Relaxed structures from a DFT study of these cases:
- an N vacancy with added Cl near the interface of SiO2 on GaN(1-100)
- an N vacancy near the interface of SiO2 on GaN(1-100)

They can include metastable forms and reference structures, such as a clean host or a free molecule. Learned potentials proposed many of the starting structures, and made any amorphous part.

A periodic cell (ClGa80H4N79O70Si35), relaxed in r2SCAN:
269
Lattice="12.7344 0 0 0 10.3688 0 -0.7418 0.9081 25.2844" pbc="T T T"
N 10.896 4.69 0.426
Ga 10.915 2.717 0.59
N 4.574 4.837 0.623
Ga 10.94 7.925 0.639
Ga 1.397 8.038 0.606
N 10.859 9.878 0.635
N 1.471 10.028 0.6
Ga 1.411 2.791 0.685
N 7.714 4.601 0.693
N 1.4 4.743 0.671
Ga 7.75 8.011 0.668
Ga 4.599 2.881 0.8
Ga 4.554 8.057 0.786
N 4.626 10.012 0.816
Ga 7.742 2.694 0.95
N 7.706 9.982 0.889
Ga 12.527 0.232 1.49
Ga 9.34 5.355 1.544
Ga 12.487 5.417 1.474
N 12.52 2.182 1.576
Ga 6.176 5.423 1.642
Ga 2.973 5.477 1.594
N 9.348 7.304 1.613
N 12.553 7.369 1.583
Ga 9.357 0.203 1.712
Ga 2.993 0.28 1.687
N 9.416 2.147 1.726
N 2.989 2.231 1.685
N 2.928 7.418 1.665
N 6.169 7.367 1.655
Ga 6.155 0.263 1.823
N 6.118 2.201 1.831
Ga 12.524 2.821 3.416
N 2.982 4.809 3.437
N 9.363 4.771 3.42
N 12.519 4.782 3.354
Ga 9.365 7.966 3.448
Ga 12.543 8.004 3.414
N 12.541 9.969 3.37
Ga 9.39 2.819 3.52
Ga 2.978 2.854 3.504
N 6.166 4.799 3.489
Ga 2.954 8.023 3.49
Ga 6.173 7.998 3.487
N 9.368 9.925 3.517
N 2.98 9.981 3.496
Ga 6.163 2.852 3.604
N 6.164 9.947 3.596
Ga 1.364 5.427 4.346
Ga 1.365 0.25 4.366
Ga 7.785 0.23 4.437
Ga 10.978 0.222 4.375
Ga 4.558 0.251 4.444
N 1.369 2.206 4.385
N 7.791 2.188 4.446
N 10.978 2.179 4.418
Ga 4.562 5.441 4.399
Ga 7.783 5.419 4.388
Ga 10.961 5.417 4.352
N 1.368 7.379 4.4
N 4.563 7.385 4.392
N 7.77 7.362 4.386
N 10.971 7.367 4.376
N 4.551 2.204 4.458
Ga 1.378 2.839 6.225
Ga 10.966 2.833 6.245
N 1.378 4.794 6.205
N 4.578 4.797 6.243
N 7.785 4.786 6.236
N 10.964 4.789 6.212
Ga 1.39 8.019 6.231
Ga 4.583 8.021 6.222
Ga 7.764 8.014 6.209
Ga 10.975 8.009 6.215
N 1.387 9.977 6.21
N 10.972 9.965 6.221
Ga 4.573 2.846 6.274
Ga 7.79 2.835 6.271
N 4.573 9.972 6.26
N 7.78 9.966 6.26
Ga 2.967 5.427 7.149
N 2.997 7.379 7.131
N 6.173 7.381 7.145
N 9.36 7.367 7.087
Ga 2.974 10.621 7.142
Ga 6.177 10.614 7.149
Ga 9.381 10.618 7.144
N -0.195 2.197 7.178
N 2.97 2.204 7.151
N 6.185 2.201 7.165
N 9.38 2.203 7.193
Ga -0.195 5.433 7.175
Ga 6.187 5.429 7.152
Ga 9.383 5.417 7.165
N -0.178 7.384 7.189
Ga -0.186 10.607 7.159
Ga 3.044 8.029 8.949
Ga 9.335 8.025 8.882
Ga 2.985 2.844 8.978
Ga 6.197 2.847 8.993
Ga 9.377 2.847 9.039
Ga -0.197 2.857 9.007
N -0.193 4.814 9.034
N 2.97 4.794 8.996
N 6.198 4.8 8.999
N 9.393 4.791 9.025
Ga -0.156 8.009 9.043
Ga 6.178 8.024 8.98
N -0.182 9.965 8.999
N 2.994 9.979 8.966
N 6.182 9.973 8.972
N 9.374 9.985 8.977
N 10.88 7.366 9.811
N 1.397 2.19 9.881
N 4.596 2.193 9.866
Ga 4.58 5.44 9.884
Ga 7.8 5.414 9.943
N 1.537 7.39 9.94
N 7.782 7.372 9.859
Ga 1.411 10.606 9.909
Ga 4.586 10.605 9.886
Ga 7.768 10.633 9.877
Ga 10.97 10.655 9.894
N 7.772 2.217 9.96
N 10.966 2.227 9.977
Ga 1.392 5.43 9.996
Ga 10.967 5.401 10.041
N 4.598 7.394 9.951
Ga 10.604 8.158 11.519
Ga 1.389 2.805 11.697
Ga 4.587 2.859 11.663
N 4.579 4.813 11.697
Ga 7.758 8.038 11.657
N 1.473 9.955 11.727
N 4.582 9.96 11.701
N 7.751 9.986 11.684
N 10.91 10.001 11.711
Ga 7.755 2.852 11.814
N 1.35 4.772 11.837
N 7.824 4.79 11.807
Ga 4.668 8.025 11.81
Ga 1.831 8.112 11.769
Ga 11.011 2.801 11.866
N 10.996 4.758 11.931
Cl -0.199 7.3 12.106
N 3.011 2.221 12.542
N -0.115 1.918 12.649
N 6.274 7.335 12.628
N 6.128 2.163 12.715
N 9.354 2.166 12.695
Ga 2.996 5.367 12.717
Ga 6.179 5.382 12.655
N 9.31 7.41 12.678
Ga -0.176 10.281 12.747
Ga 3.03 10.637 12.711
Ga 6.162 10.571 12.66
Ga 9.32 10.62 12.652
Ga 9.397 5.41 12.853
N 3.174 7.368 13.052
Ga -0.141 5.162 13.194
H 9.35 2.468 13.673
Si 2.945 2.807 14.205
O 2.846 4.394 14.225
O 5.99 4.443 14.194
O -0.144 9.169 14.219
O 6.11 9.561 14.181
O 9.244 9.758 14.221
H 2.957 10.22 14.16
Si 0.09 2.372 14.323
Si 5.815 2.862 14.323
Si 6.379 7.988 14.273
Si 9.252 8.161 14.314
O -0.348 3.88 14.437
O 0.077 6.448 14.512
O 9.42 5.026 14.634
O 1.623 2.095 14.815
O 4.353 2.342 14.842
Si 3.624 7.556 14.869
O 7.824 7.62 14.908
O 5.192 7.121 14.952
O 10.53 7.649 15.103
Si 12.179 7.822 15.083
O 11.806 1.449 15.175
O 6.811 2.22 15.38
O 3.687 8.983 15.681
O 2.759 6.549 15.772
Si 9.45 4.62 16.193
O 10.364 3.295 16.38
Si 11.377 2.086 16.605
O 7.985 4.137 16.675
Si 7.297 2.702 16.844
O 8.181 1.414 17.19
O -0.003 2.612 17.307
O 9.888 5.708 17.316
Si 3.851 9.204 17.3
Si 2.613 6.512 17.407
Si -0.123 7.838 17.372
O 10.727 0.93 17.516
O 0.311 9.384 17.657
O 2.775 10.355 17.68
O 1.063 6.766 17.768
O 3.515 7.751 17.94
O 6.211 2.937 17.997
O 5.253 9.613 18.023
O 3.22 5.178 18.092
Si 9.289 1.003 18.247
O 11.373 7.507 18.382
Si 1.435 10.084 18.557
Si 10.123 6.531 18.691
O 8.964 9.935 18.818
Si 0.383 2.537 18.872
O 8.814 7.398 19.13
O 0.916 1.066 19.24
O 1.505 3.611 19.171
O 4.048 2.866 19.258
Si 3.008 4.099 19.292
O 9.309 2.178 19.367
Si 5.63 2.592 19.456
Si 5.587 9.866 19.619
O 1.809 9.022 19.69
O 5.949 1.058 19.825
O 11.843 2.919 19.761
Si 8.49 8.809 19.851
O 10.448 5.607 20.007
O 6.884 8.988 20.087
Si 10.513 2.342 20.443
O 4.274 9.587 20.548
O 6.277 3.475 20.666
O 3.164 4.701 20.774
Si 2.885 8.79 20.849
O 10.832 0.85 20.944
O 3.279 7.248 20.899
O 8.149 5.299 21.168
O 5.486 5.898 21.219
O 9.4 8.994 21.207
Si 9.747 5.041 21.357
O 10.026 3.447 21.51
Si 6.65 4.801 21.515
Si 3.884 5.917 21.509
O 12.041 8.955 21.78
Si 10.673 9.845 21.782
O 2.038 9.148 22.166
O 10.349 5.704 22.741
Si 0.554 9.278 22.799
O 6.643 4.667 23.143
O 3.488 5.799 23.09
O 0.29 10.866 23.129
O 10.502 10.379 23.297
O 2.628 0.894 23.834
O 8.213 11.057 23.808
O 8.266 6.565 23.933
O 5.432 11.085 23.878
Si 9.871 6.437 24.111
O 5.632 6.822 24.139
Si 6.885 5.829 24.238
O 0.526 8.414 24.162
Si 9.753 1.021 24.272
Si 1.093 1.284 24.257
O 10.117 2.583 24.36
O 0.789 2.849 24.366
Si 4.038 6.623 24.356
O 10.428 7.903 24.362
H 7.08 8.728 24.444
Si 6.866 1.181 24.535
Si 4.03 1.306 24.491
O 4.076 2.902 24.54
O 3.47 8.102 24.504
O 6.966 2.753 24.663
H 0.688 5.993 24.989

A periodic cell (ClGa80H4N79O70Si35, charge +2), relaxed in r2SCAN:
269
Lattice="12.7344 0 0 0 10.3688 0 -0.7418 0.9081 25.2844" pbc="T T T"
N 10.892 4.696 0.429
Ga 10.907 2.722 0.588
N 4.571 4.833 0.621
Ga 10.934 7.927 0.638
Ga 1.395 8.034 0.611
N 10.857 9.879 0.632
N 1.468 10.022 0.597
Ga 1.405 2.787 0.669
N 7.713 4.602 0.702
N 1.395 4.74 0.663
Ga 7.744 8.007 0.677
Ga 4.595 2.876 0.787
Ga 4.551 8.057 0.794
N 4.625 10.009 0.819
Ga 7.736 2.689 0.934
N 7.702 9.974 0.894
Ga 12.523 0.23 1.477
Ga 9.336 5.356 1.542
Ga 12.483 5.417 1.462
N 12.515 2.179 1.567
Ga 6.169 5.42 1.639
Ga 2.968 5.473 1.581
N 9.346 7.302 1.622
N 12.546 7.367 1.586
Ga 9.351 0.201 1.706
Ga 2.99 0.276 1.679
N 9.408 2.145 1.722
N 2.983 2.226 1.673
N 2.924 7.413 1.673
N 6.163 7.363 1.672
Ga 6.152 0.259 1.821
N 6.114 2.197 1.823
N 12.507 4.778 3.348
Ga 12.513 2.816 3.399
N 2.972 4.803 3.431
N 9.349 4.766 3.421
Ga 9.353 7.965 3.448
Ga 12.531 8.002 3.41
N 12.528 9.965 3.368
Ga 2.969 2.849 3.485
Ga 9.374 2.815 3.508
N 6.154 4.795 3.488
Ga 2.943 8.02 3.49
Ga 6.162 7.994 3.499
N 9.354 9.921 3.518
N 2.968 9.976 3.495
Ga 6.151 2.846 3.589
N 6.151 9.941 3.602
Ga 1.353 0.245 4.349
Ga 1.353 5.423 4.321
Ga 10.947 5.414 4.33
Ga 4.543 0.244 4.436
Ga 7.772 0.223 4.431
Ga 10.964 0.219 4.359
N 1.358 2.2 4.373
N 4.539 2.196 4.449
N 7.776 2.181 4.442
N 10.965 2.174 4.408
Ga 4.55 5.437 4.381
Ga 7.768 5.416 4.373
N 1.355 7.374 4.408
N 4.546 7.381 4.413
N 7.763 7.359 4.409
N 10.959 7.362 4.387
Ga 1.364 2.834 6.196
Ga 10.942 2.828 6.218
N 1.364 4.789 6.191
N 4.565 4.792 6.235
N 7.762 4.782 6.229
N 10.939 4.783 6.2
Ga 1.369 8.017 6.226
Ga 4.557 8.017 6.235
Ga 7.754 8.009 6.226
Ga 10.956 8.008 6.211
N 1.367 9.971 6.208
N 10.949 9.96 6.22
Ga 4.557 2.84 6.252
Ga 7.765 2.829 6.251
N 4.548 9.965 6.266
N 7.758 9.958 6.269
N 2.952 2.195 7.137
Ga 2.956 5.427 7.109
Ga 6.168 5.425 7.135
Ga 9.355 5.416 7.13
Ga 12.519 5.427 7.125
N 9.362 7.368 7.14
Ga -0.208 10.607 7.129
Ga 2.95 10.613 7.131
Ga 6.151 10.609 7.14
Ga 9.359 10.608 7.13
N 6.164 2.196 7.163
N 9.357 2.192 7.179
N 12.52 2.192 7.154
N -0.199 7.378 7.208
N 2.959 7.379 7.175
N 6.153 7.376 7.164
Ga 2.973 2.841 8.94
Ga 9.337 8.022 8.932
Ga -0.222 2.845 8.958
Ga 6.167 2.845 8.976
Ga 9.331 2.841 8.997
N -0.221 4.804 8.996
N 2.962 4.797 8.962
N 6.177 4.798 8.997
N 9.35 4.79 8.996
Ga -0.182 8.026 9.033
Ga 2.991 8.028 8.988
Ga 6.151 8.022 8.981
N -0.212 9.966 8.99
N 2.956 9.969 8.98
N 6.143 9.969 8.978
N 9.345 9.973 8.986
N 1.373 2.178 9.842
N 4.566 2.193 9.865
N 10.931 2.207 9.929
Ga 1.384 5.439 9.88
Ga 4.564 5.441 9.861
Ga 7.771 5.412 9.932
Ga 10.921 5.403 9.932
N 7.769 7.368 9.88
N 10.936 7.367 9.938
Ga 1.379 10.599 9.886
Ga 4.551 10.605 9.886
Ga 7.726 10.635 9.859
Ga 10.935 10.634 9.861
N 7.742 2.22 9.958
N 1.428 7.396 10.049
N 4.556 7.394 9.968
Ga 1.416 2.811 11.618
Ga 10.684 8.128 11.627
Ga 4.566 2.855 11.656
N 1.396 4.787 11.693
N 4.562 4.812 11.678
Ga 7.728 8.045 11.657
N 4.522 9.968 11.717
N 7.701 9.986 11.67
N 10.911 10 11.726
Ga 10.905 2.804 11.755
Ga 7.699 2.858 11.805
N 7.799 4.801 11.817
N 10.877 4.769 11.801
Ga 4.622 8.035 11.813
Ga 1.731 8.113 11.822
N 1.383 9.97 11.754
N 2.974 2.234 12.539
N -0.164 2.143 12.623
N 6.237 7.336 12.63
Ga 9.264 10.634 12.595
N 6.092 2.161 12.729
N 9.317 2.175 12.659
Ga -0.2 4.989 12.683
Ga 3.001 5.402 12.665
Ga 6.144 5.382 12.654
N 9.301 7.449 12.735
Ga -0.218 10.556 12.656
Ga 2.99 10.648 12.736
Ga 6.117 10.572 12.667
Ga 9.336 5.435 12.866
Cl -0.197 7.271 13.092
N 3.105 7.382 13.071
H 9.352 2.444 13.645
Si 2.907 2.869 14.189
O 5.986 4.438 14.193
O 2.846 4.459 14.178
O 6.035 9.551 14.182
O 9.093 9.842 14.197
H 2.836 10.252 14.189
Si 0.052 2.679 14.296
Si 5.775 2.862 14.343
O -0.17 4.269 14.318
Si 6.292 7.979 14.275
Si 9.101 8.255 14.317
O -0.336 9.753 14.349
O 9.566 5.135 14.647
O 1.537 2.242 14.793
O 4.291 2.373 14.836
O 5.129 7.076 14.944
Si 3.57 7.538 14.912
O 7.742 7.631 14.932
O 11.653 1.869 15.093
Si 11.898 8.502 15.126
O 10.421 7.943 15.211
O 6.72 2.196 15.427
O 3.673 8.98 15.678
O 2.697 6.556 15.85
O 0.019 7.608 16.082
Si 9.443 4.738 16.217
O 7.977 4.158 16.519
Si 11.387 2.26 16.647
O 10.457 3.547 16.618
Si 7.305 2.736 16.837
O 8.248 1.485 17.155
O 0.085 2.619 17.284
O 9.737 5.896 17.305
Si 3.874 9.232 17.298
O 10.76 0.996 17.421
Si 2.748 6.488 17.503
O 2.739 10.341 17.632
Si 0.065 7.721 17.739
O 0.291 9.321 17.841
O 3.633 7.762 17.944
O 5.253 9.696 18.02
O 6.308 3.018 18.053
O 3.406 5.15 18.101
O 1.247 6.691 18.092
Si 9.34 1.032 18.218
O 11.441 7.381 18.484
Si 1.474 10.113 18.616
O 9.026 9.942 18.748
Si 10.091 6.519 18.757
Si 0.453 2.583 18.864
O 1.584 3.656 19.117
O 8.855 7.44 19.219
O 0.968 1.11 19.253
O 4.103 2.822 19.265
Si 3.103 4.082 19.303
O 9.385 2.17 19.365
Si 5.694 2.606 19.487
Si 5.624 9.901 19.623
O 11.893 2.97 19.716
O 1.9 9.06 19.724
O 6.036 1.076 19.819
Si 8.533 8.882 19.859
O 10.422 5.528 19.999
O 6.926 9.026 20.059
Si 10.595 2.348 20.437
O 4.334 9.616 20.578
O 6.288 3.469 20.723
O 3.229 4.693 20.777
O 10.973 0.862 20.907
O 3.344 7.251 20.874
Si 2.96 8.797 20.895
O 8.173 5.257 21.21
O 5.53 5.909 21.236
O 9.432 9.102 21.201
Si 9.764 4.998 21.394
O 10.09 3.414 21.531
Si 3.929 5.922 21.517
Si 6.668 4.796 21.561
O 12.074 8.943 21.782
Si 10.741 9.887 21.782
O 2.081 9.11 22.197
O 10.368 5.698 22.752
Si 0.586 9.252 22.812
O 3.499 5.814 23.085
O 0.32 10.842 23.118
O 6.635 4.667 23.183
O 10.539 10.433 23.281
O 2.636 0.888 23.835
O 8.22 11.031 23.811
O 8.27 6.566 23.931
O 5.435 11.068 23.879
Si 9.875 6.444 24.115
O 5.634 6.837 24.153
O 0.535 8.391 24.173
Si 9.752 1.031 24.27
Si 1.1 1.276 24.252
Si 6.886 5.845 24.255
O 10.096 2.595 24.361
O 0.783 2.838 24.355
Si 4.039 6.629 24.361
O 10.427 7.914 24.358
Si 6.87 1.162 24.532
Si 4.038 1.3 24.489
O 4.087 2.895 24.532
O 3.465 8.105 24.515
H 7.081 8.718 24.456
O 6.978 2.734 24.656
H 0.682 5.994 24.983

A periodic cell (ClGa80H4N79O70Si35, charge +2), relaxed in r2SCAN:
269
Lattice="12.7344 0 0 0 10.3688 0 -0.7418 0.9081 25.2844" pbc="T T T"
N 10.888 4.637 0.42
N 4.557 4.811 0.542
Ga 10.928 2.665 0.584
Ga 10.943 7.872 0.648
Ga 1.41 7.985 0.627
N 1.495 9.972 0.609
Ga 1.424 2.737 0.669
N 7.693 4.553 0.668
N 1.4 4.689 0.653
Ga 7.765 7.974 0.662
N 10.873 9.823 0.65
Ga 4.607 2.849 0.761
Ga 4.569 8.033 0.812
N 4.644 9.979 0.818
Ga 7.754 2.649 0.925
N 7.722 9.952 0.879
Ga 12.546 0.176 1.484
Ga 9.329 5.302 1.522
Ga 12.49 5.361 1.452
N 12.536 2.125 1.568
Ga 2.981 5.425 1.559
Ga 6.163 5.382 1.595
N 9.352 7.249 1.625
N 12.557 7.31 1.59
Ga 3.016 0.237 1.686
Ga 9.37 0.152 1.711
N 9.425 2.095 1.713
N 3.008 2.186 1.668
N 6.186 7.325 1.662
N 2.943 7.364 1.678
Ga 6.174 0.222 1.816
N 6.127 2.159 1.804
N 12.543 4.718 3.34
Ga 12.552 2.757 3.398
N 9.381 4.708 3.403
N 3.013 4.75 3.412
Ga 9.387 7.905 3.448
Ga 12.564 7.941 3.413
N 12.571 9.904 3.373
Ga 3.01 2.796 3.481
Ga 9.412 2.757 3.501
N 6.185 4.747 3.456
Ga 6.204 7.941 3.494
Ga 2.981 7.965 3.495
N 3.016 9.922 3.501
N 9.393 9.863 3.519
Ga 6.188 2.798 3.574
N 6.197 9.89 3.595
Ga 1.395 5.363 4.308
Ga 10.984 5.351 4.317
Ga 1.398 0.184 4.353
Ga 4.596 0.186 4.443
Ga 7.814 0.165 4.434
N 1.401 2.139 4.368
N 4.584 2.139 4.443
N 7.814 2.123 4.432
N 11.003 2.111 4.402
Ga 4.591 5.382 4.364
Ga 7.803 5.356 4.353
N 1.393 7.313 4.407
N 4.59 7.326 4.41
N 7.801 7.299 4.41
N 10.993 7.299 4.387
Ga 11.006 10.524 4.362
Ga 1.426 2.764 6.192
Ga 4.621 2.772 6.246
Ga 7.828 2.759 6.244
Ga 11.004 2.754 6.214
N 1.429 4.72 6.175
N 4.626 4.726 6.215
N 7.823 4.713 6.211
N 11.002 4.71 6.187
Ga 1.429 7.949 6.226
Ga 7.82 7.94 6.229
Ga 11.014 7.936 6.213
Ga 4.623 7.953 6.234
N 1.434 9.903 6.211
N 11.011 9.889 6.223
N 4.63 9.901 6.277
N 7.827 9.889 6.271
N 3.017 2.126 7.13
Ga 9.421 5.341 7.112
Ga -0.147 5.352 7.109
Ga 3.021 5.359 7.095
Ga 6.229 5.357 7.111
Ga -0.143 10.531 7.134
Ga 3.023 10.543 7.13
Ga 9.425 10.531 7.142
N -0.15 2.116 7.15
N 6.231 2.122 7.157
N 9.421 2.117 7.178
N -0.139 7.302 7.203
N 3.025 7.31 7.165
N 6.221 7.308 7.165
N 9.425 7.292 7.15
Ga 6.235 10.536 7.164
Ga 3.052 2.768 8.933
N 3.047 4.723 8.945
Ga 9.425 2.746 9.001
Ga -0.136 2.753 8.959
Ga 6.256 2.757 8.969
N -0.126 4.713 8.977
N 6.252 4.714 8.965
N 9.437 4.703 8.984
Ga -0.098 7.943 9.032
Ga 9.433 7.935 8.953
Ga 3.073 7.954 8.98
Ga 6.242 7.952 8.984
N -0.126 9.883 8.992
N 3.057 9.897 8.974
N 6.268 9.897 9.022
N 9.434 9.882 8.997
N 1.461 2.1 9.847
Ga 4.646 5.369 9.837
N 4.651 2.12 9.852
N 11.023 2.103 9.937
Ga 7.837 5.337 9.869
Ga 11.029 5.318 9.889
Ga 1.474 5.359 9.871
N 7.855 7.295 9.9
Ga 1.474 10.52 9.878
Ga 4.649 10.534 9.884
Ga 7.862 10.53 9.937
Ga 11.02 10.524 9.888
N 7.835 2.112 9.951
N 1.514 7.314 10.024
N 4.649 7.321 9.951
N 11.028 7.275 9.961
Ga 1.518 2.728 11.629
Ga 4.659 2.787 11.636
N 1.509 4.7 11.684
N 4.658 4.745 11.654
N 7.839 4.663 11.737
Ga 7.854 7.968 11.691
Ga 10.862 8.004 11.698
N 1.515 9.894 11.725
N 4.657 9.905 11.713
N 11.013 9.886 11.74
Ga 7.808 2.716 11.785
Ga 11.043 2.661 11.772
N 11.027 4.629 11.768
Ga 1.785 8.024 11.811
Ga 4.724 7.971 11.786
N 7.909 9.904 11.823
N 3.087 2.162 12.544
Ga 9.424 5.26 12.544
Ga 6.226 5.327 12.617
Ga 3.105 5.359 12.647
N 6.348 7.277 12.64
N -0.042 2.039 12.66
N 6.194 2.088 12.699
N 9.428 2.092 12.69
Ga -0.065 4.969 12.688
N 9.402 7.21 12.676
Ga -0.081 10.441 12.657
Ga 6.234 10.499 12.679
Ga 3.101 10.568 12.72
Ga 9.487 10.513 12.831
N 3.232 7.352 12.996
Cl -0.043 7.197 13.104
H 9.454 2.402 13.666
Si 3.054 2.823 14.184
O 3.013 4.412 14.161
O 6.14 4.389 14.159
O 6.144 9.514 14.21
H 2.955 10.176 14.176
Si 0.2 2.599 14.325
Si 5.91 2.812 14.293
O -0.107 4.18 14.297
Si 6.38 7.939 14.281
O -0.237 9.61 14.251
Si 9.285 7.179 14.431
O 9.903 10.119 14.575
O 9.304 5.517 14.688
O 1.696 2.227 14.829
O 4.444 2.326 14.825
Si 3.627 7.561 14.842
O 5.179 7.054 14.924
O 7.838 7.642 14.947
O 10.63 7.736 15.045
Si 11.198 9.305 15.157
O 11.917 1.792 15.269
O 6.909 2.182 15.355
O 2.551 6.63 15.578
O 3.771 8.939 15.716
O 10.253 3.546 15.996
Si 9.295 4.792 16.244
Si 11.317 2.496 16.594
O 7.874 4.201 16.634
O 11.712 9.241 16.682
Si 7.209 2.733 16.851
Si 2.138 6.627 17.174
O 0.562 7.026 17.188
O 8.069 1.489 17.348
Si 3.603 9.188 17.337
O -0.264 3.29 17.384
O 9.738 5.837 17.361
O 2.446 10.322 17.434
O 10.654 1.363 17.5
Si -0.4 8.21 17.783
O 6.031 3.05 17.871
O 2.582 5.242 17.866
O 3.016 7.78 17.885
Si 9.275 1.068 18.293
O 4.881 9.532 18.285
O 11.186 7.521 18.651
O 9.211 9.887 18.656
Si 1.479 10.345 18.743
O 0.654 1.325 18.807
Si 9.936 6.544 18.834
O 0.457 9.111 18.784
Si 0.162 2.837 18.894
O 3.813 3.105 19.02
Si 2.754 4.311 19.196
O 8.632 7.425 19.211
Si 5.371 2.775 19.327
O 1.292 3.758 19.499
O 9.168 2.044 19.571
O 5.626 1.242 19.709
Si 5.511 10.007 19.747
O 11.62 3.023 19.819
Si 8.528 8.94 19.787
O 10.263 5.505 20.025
O 6.979 9.351 19.953
O 2.451 10.153 19.992
O 6.016 3.666 20.527
O 3.185 5.035 20.544
Si 10.412 2.312 20.581
O 3.28 7.548 20.656
O 10.94 0.865 21.022
Si 3.079 9.103 21.038
O 9.418 9.078 21.148
O 4.626 9.628 21.066
O 8.038 5.263 21.212
O 5.484 6.141 21.165
Si 3.867 6.227 21.343
Si 9.619 4.979 21.428
Si 6.49 4.897 21.474
O 9.873 3.391 21.64
O 12.04 8.891 21.797
Si 10.71 9.831 21.801
O 2.013 9.029 22.227
O 10.323 5.679 22.733
Si 0.533 9.193 22.845
O 3.45 6.04 22.917
O 6.426 4.675 23.096
O 0.297 10.787 23.155
O 10.519 10.31 23.325
O 8.236 11.016 23.806
O 2.648 11.198 23.824
O 8.233 6.446 23.896
O 5.455 11.049 23.881
Si 9.838 6.384 24.114
Si 6.82 5.786 24.212
O 5.621 6.851 24.155
O 0.481 8.326 24.201
Si 9.772 0.966 24.287
Si 1.115 1.221 24.26
Si 4.016 6.671 24.289
O 10.158 2.521 24.367
O 0.812 2.786 24.358
O 10.366 7.857 24.366
H 7.142 8.677 24.445
Si 6.889 1.157 24.52
Si 4.047 1.26 24.482
O 4.08 2.856 24.513
O 3.463 8.146 24.513
O 7.005 2.736 24.621
H 0.685 5.939 24.972
